wurtzite ZnO (space group P63mc), Cu on Zn's site next to N on O's site, charge +3, spin 1/2, about Cs symmetry, nucleus: Zn with 3 O at 1.91 Å, 3.16 Å from the atom with the most spin, mean of 2 alike by DD-PBE0 on HSE06 geometries (remark: may be spin-contaminated; the isotropic part lacks core polarization) → ⁶⁷Zn Fermi contact parameter a 3.85 MHz, axial component (A∥ − A_iso)/2 of the ⁶⁷Zn hyperfine tensor 1.47 MHz